DFT results

Calculations on SrCu2Ga in R-3m with r2SCAN, from the optical spectrum yield a conduction-electron plasma energy of 5.87 eV. With r2SCAN, from the optical spectrum, we obtain for LiZnIn in P63/mmc a conduction-electron plasma energy of 6.74 eV.